First-principles data

According to HSE06 ΔSCF on r²SCAN+rVV10 geometries, an N atom (in F4H3MoN2; bonded to H, N and Mo) of the adsorbed product of the step N-MoF5* + N2H4 → N-MoF4(NHNH2)* + HF (earlier: MoF6 binds at N-H and loses F as HF) on β-Si3N4(0001) slab terminated by 6.0 NH2 and 6.0 NH per square nanometer of surface (at a coverage of 0.67/nm²) (remark: its lab check passed, but had no case like this; the product may have lower forms; less sure, as electrons probably drifted into a level that the hole pulls down) has a N 1s binding energy (referenced to the vacuum level of the adsorbate-free surface, calibrated to one measured line) of 403.10 eV and a ΔBE(N 1s) vs. the substrate peak of 2.66 eV.

According to r2SCAN, an O vacancy holding one H in amorphous In-Ga-Zn oxide (In:Ga:Zn = 2:3:1) (charge -1, with H bonded to Ga at 1.54 Å, and 2.56 Å from the nearest O) (remark: a learned potential made the glass; this method's wavenumbers just missed their lab check) has a highest-frequency H vibrational mode (harmonic) of 2027 1/cm and a QTAIM charge of H of -0.42 e.

At the HSE06 (partly with r²SCAN force constants) + T-matrix and Boltzmann transport level, Sb incorporated on the B sublattice (Sb_{B}) in BN (F-43m, No. 216) (charge-neutral) (remark: the same calculation in r2SCAN missed its lab check; from a small supercell, whose images affect the defect strongly) shows a defect density required to reduce the lattice thermal conductivity by 10% at 300 K of 1.4e+18 per cm³ and a defect density required to reduce the lattice thermal conductivity by 50% at 300 K of 2.3e+19 per cm³.

According to rev-vdW-DF2, surface decomposition of CH3C(CH3)N* to CH3C(CH2)N* + H* on the Si termination of TaSi2(10-12) (remark: not checked against measurements; the surface itself rearranges) has a surface reaction energy ΔE, each adsorbate in its own cell of -0.09 eV.

At the RPBE//rev-vdW-DF2 level, the reaction Ru(acac)2(CO)* → Ru(acac)(CO)* + acac* on Al-terminated RuAl(100) (acac: acetylacetonate) (remark: this method puts whole depositions too far uphill) shows a surface reaction energy ΔE, each adsorbate in its own cell of -0.14 eV.

According to r²SCAN+rVV10 on rescaled rev-vdW-DF2 geometries, Ta in place of one Cu atom 4.1 Å below the Cu(111) surface (remark: the same calculation in rev-vdW-DF2 missed its lab check on pure metals) has a substitution energy E_sub (Ta on the Cu site, elemental solid reference states) of 1.35 eV.

At the rev-vdW-DF2 on r²SCAN+rVV10 geometries level, lone K atom on a substrate-free pristine 1T-PtS2 single layer (remark: not checked against measurements; assumes that the spin changes freely) shows an activation energy for penetration of the sheet from the site where it lands of 6.07 eV.

At the scalar-relativistic r²SCAN level, an isolated system of one neutral hydrogen atom and one neutral cadmium atom (lowest-energy electronic solution found) shows a highest occupied one-electron energy level at an internuclear separation of 1.2 Å of -4.11 eV, a highest occupied one-electron energy level at an internuclear separation of 1.3 Å of -4.24 eV, a highest occupied one-electron energy level at an internuclear separation of 1.4 Å of -4.37 eV and a highest occupied one-electron energy level at an internuclear separation of 1.5 Å of -4.50 eV.

According to LDA on r²SCAN+rVV10 geometries, a freestanding ZrO2 membrane with (100) faces and 2 cation layers, derived from the polar oIII polymorph (Pca2_1) (polar axis along c, in-plane lattice parameters relaxed, areas refer to the as-cut cell, clean surfaces) (remark: not checked against measurements; the film left that phase as it relaxed, and what it became depends on the search) has a slab energy in excess of the bulk crystal divided by the total area of both surfaces of 0.984 J/m², an energy with respect to the bulk monoclinic (P21/c) phase of 830.3 meV per cation and a vacuum-level difference ΔE_vac between the two sides (absolute value) of 0.00 eV.

According to ωB97M-V//ωB97X-D3(BJ), the gas-phase ligand exchange TiBr4 + BCl3 → TiBr3Cl + BBrCl2 (remark: not checked against measurements) has a 298 K enthalpy of the transition structure for elementary step 1 of 2 on the singlet PES relative to infinitely separated reactants of 37.8 kJ/mol.

According to HISS, interstitial-type O defect near the boundary of non-crystalline Al2O3 on non-crystalline InGaZn4O7 (5.4 Å from interface 2 in a-Al2O3, bonded to 1 O for q = +2 and to 4 Al for q = -2) (remark: one site in one model; the defect moves or rebonds away from this site; its depth differs with its charge; the same calculation in HSE06 missed its lab check) has an effective correlation energy U_eff at charge state 0 of 2.30 eV.

At the B2GP-PLYP-D3(BJ)//ωB97X-D3(BJ) level, the gas-phase ion-pair formation e⁻ + Ti(NMe2)2 → Ti(NMe2)⁺ + NMe2⁻ + e⁻ (remark: not checked against measurements; an electronic state is unsure) shows a thermodynamic energy threshold E_thr at 0 K of 9.04 eV.

At the r²SCAN+rVV10 level, the etch step (*O)Si(CH3)3 + HBr(g) → (*O)SiBr(CH3)2 + CH4(g) (HBr replacing CH3) on α-cristobalite SiO2(101) with 2.4 OSiMe3 and 2.4 OH per nm² (1.63 nm² cell) shows a ΔZPE of activation from the adsorbed state of 0.04 eV, a ΔZPE of the transition state relative to the separated reactants of 0.09 eV, a change in zero-point energy on adsorption, before reaction of 0.05 eV and a zero-point vibrational energy correction to the overall reaction energy, separated reactants to separated products of 0.07 eV.

According to ωB97M-V//ωB97X-D3(BJ), the electron-impact fragmentation of MoO2H gas into the cation Mo(O)H⁺ and the atomic anion O⁻ (remark: not checked against measurements) has a thermodynamic energy threshold E_thr at 0 K of 12.68 eV.

At the r2SCAN level, the F–P complex (F_{i}–P_{Ge}) in Ge (at the measured lattice, charge 0, C3v symmetry, local vibrational mode: the 2nd highest of 2, shared by the defect's F and P) (remark: the cell may be too small) shows a ν_harm of 313 1/cm and a harmonic frequency calculated in the 64-atom host supercell with one k-point of 310 1/cm.

According to ωB97M-V//ωB97X-D3(BJ), gaseous Sb(OH)2⁻ (anion of: dihydroxoantimony) has a GS spin multiplicity of 1.

At the HISS + transition-state theory with r²SCAN prefactors level, an O vacancy in amorphous In-Ga-Zn oxide (In:Ga:Zn = 10:1:1) (mean over samples) (remark: a learned potential made the glass; not checked against measurements) shows a trap-limited defect diffusivity at 100 °C as log10(D in cm²/s), EF at the CBM, trapping in charge state 0 of -20.4, a trap-limited defect diffusivity at 200 °C as log10(D in cm²/s), EF at the CBM, trapping in charge state 0 of -16.4, a trap-limited defect diffusivity at 300 °C as log10(D in cm²/s), EF at the CBM, trapping in charge state 0 of -13.8 and a trap-limited defect diffusivity at 400 °C as log10(D in cm²/s), EF at the CBM, trapping in charge state 0 of -12.0.

At the r2SCAN level, an O atom (neighbours In at 2.05 Å (which has 5 O), In at 2.11 Å (5 O), In at 2.14 Å (4 O); 3.02 Å from the defect) at an O vacancy (charge 0; the missing O was bonded to 1 In and 2 Ga; nearest metals In at 1.6 Å, Ga at 1.7 Å, Ga at 2.9 Å, In at 3.1 Å and Zn at 3.4 Å) in amorphous indium gallium zinc oxide with an atomic ratio of In:Ga:Zn = 1:2:1 (remark: such values missed their lab check; a learned potential made the glass; includes a lasting rearrangement of the glass) shows a ¹⁷O NMR quadrupolar coupling parameter C_Q of 6.09 MHz and an asymmetry parameter of the nuclear quadrupole interaction of 0.42.

At the r²SCAN+rVV10 level, one Ne atom in Si46N32C26H28 model of a-SiCN:H at 21 at% H (TS at the diffusion bottleneck of one supercell, ring containing 9 Si, 4 C and 5 N, centred 1.45 Å from the nearest atom of the undistorted network, closest approach Ne···H 1.82 Å) (remark: the glass is a bond-switching model) shows a harmonic wavenumber ν̃ of the highest-frequency guest mode in a rigid glass matrix of 330 1/cm and a 2nd highest harmonic vibrational wavenumber of the guest in the rigid glass of 190 1/cm.

According to r²SCAN + T-matrix and Boltzmann transport, substitutional Pd (Pd_{C}) in cubic diamond (C) (defect conc. 1E20/cm3, q = -1, 3 unpaired e⁻, excl. free-carrier scattering) (remark: this method missed its lab check on dopants that give free carriers; leaves out scattering by the defect's spin or reorientation) has a κ_lat at 300 K with the defects modeled as pure mass disorder of 539 W/(m K) and a phonon thermal conductivity at 300 K with defect-induced force-constant changes but no mass difference of 834 W/(m K).

At the HSE06 (relaxed in HSE06) level, a-InGaZnO4:H_i (sample-averaged) (remark: a learned potential made the glass; the activation energy is too high, to judge by measurements) shows an activation energy for long-range migration out of the deepest trap site, charge +1 of 1.39 eV.

According to r²SCAN+rVV10, the reaction 1/2 O2(g) → O(surface) on O-adsorbed Rh(100) (θ = 7.0 O/nm², initially adsorbate-free surface) (1.15 nm^2 surface supercell) (remark: this method missed its lab check; its electronic state is in doubt) has an avg. reaction energy, zero to current coverage of -2.16 eV and a coverage-averaged reaction energy, 3.5 nm⁻² → this coverage of -1.98 eV.

According to ωB97M-V//ωB97X-D3(BJ), the gas-phase dissociation SnH2(SiH3)⁻ → SnH(SiH3)⁻ + H (remark: not checked against measurements) has an E_diss at 0 K of 2.73 eV.

At the optB88-vdW//r²SCAN+rVV10 level, the reaction [C2H3O2]* + MoO2Cl2 → Cl* + [C2H3O2]MoO2Cl* at a full inhibitor layer of acetic acid (bound by AcOH → C2H3O2* + ½ H2; 6.8 per nm²), less one molecule per cell, on pristine Co(0001) (simulation cell cross-section 1.47 nm²) (remark: not checked against measurements) shows a reaction energy to the adsorbed products, relative to the separated reactants of -1.55 eV.

According to ωB97M(2)//PBE0-D3(BJ), the gas-phase reaction Zr(NMe2)3(NEtMe) → Zr(NMe2)3 + NEtMe (remark: not checked against measurements) has a BDE at 298 K of 373.4 kJ/mol.

According to r2SCAN, an Al-site vacancy (V_{Al}) in CaAl4 (I4/mmm, No. 139) (Wyckoff position 4e (Al)) has a defect relaxation volume (180-site supercell) of -17.1 Å³ and a d_min(vacancy–Al) of 2.25 angstrom.

According to r²SCAN+rVV10//rev-vdW-DF2, the reaction CH3CO* → CH2CO* + H* on Si-terminated CoSi2(111) (remark: not checked against measurements) has a surface reaction energy ΔE, each adsorbate in its own cell of 0.04 eV.

According to ωB97M-V//ωB97X-D3(BJ), gas-phase Fe(NO)2 fragmentation yielding Fe(NO) and NO (remark: not checked against measurements; spin-contaminated; a ground state's spin is unsure) has a D_0 of 2.38 eV.

According to r²SCAN+rVV10 + harmonic transition-state theory on rescaled r²SCAN geometries and vibrations, S diffusing interstitially in AlNi (Pm-3m, No. 221) (S2 atmosphere at 1 bar, treated as a dilute solid solution with no compound precipitation) (remark: not checked against measurements; the small cell strains the saddle, raising its energy) has a log10 permeability in atoms/(m·s) at 100 °C of -35.8, a log10 permeability in atoms/(m·s) at 400 °C of -12.0 and a log10 permeability in atoms/(m·s) at 800 °C of -0.9.

According to ωB97M-V without VV10//ωB97X-D3(BJ), gaseous TiOF (name: fluorooxotitanium) has a μ_tot of 4.55 D.

According to transition-state theory on optB88-vdW//r²SCAN+rVV10, the reaction Ru(tmm)(CO)3 → Ru(tmm)(CO)2* + CO (Ru(tmm)(CO)3 = tricarbonyl(trimethylenemethane)ruthenium) on TiN(111) capped by 1 ML O in the next-layer N positions, with one in three O bearing H (at a gas pressure of 10 Pa, in a 0.93 nm² simulation cell) (remark: r2SCAN+rVV10 missed its lab check on sticking probabilities; a structure isn't fully relaxed; an approximate top, which may be no true saddle; with estimated vibrations) has a lg(r_net / s⁻¹) per site, competing pathways excluded, T = 150 °C of -11.6, a lg(r_net / s⁻¹) per site, competing pathways excluded, T = 250 °C of -9.5, a lg(r_net / s⁻¹) per site, competing pathways excluded, T = 350 °C of -8.0 and a lg(r_net / s⁻¹) per site, competing pathways excluded, T = 450 °C of -6.9.

According to HSE06, polar orthorhombic (Pca21) Hf0.5Zr0.5O2 with Er on 12.5% of the cation sites and compensating vacancies on 3.12% of the O sites (zero stress, one Hf14Zr14Er4O62 special quasirandom structure (SQS)) has a mean static relative permittivity at constant strain of 24.0, a static relative permittivity εr along the long axis a at constant strain of 20.1, an ε22(0), electronic plus ionic, at fixed strain of 23.8 and a static dielectric constant along the polar c axis at fixed strain of 28.1.